Calculated properties

Formula  Symmetry  Theory  Density of states at the Fermi energy [per eV per atom]
dysprosium selenide (Dy3Se4)  I-43d, no. 220  r2SCAN  0.66
MgHf2In5 intermetallic  Pbam, no. 55  r2SCAN  0.37
MgZn4Ga2 intermetallic  P-1, no. 2  r2SCAN  0.24
Ba2PdZnAl6 intermetallic  R-3m, no. 166  r2SCAN  0.29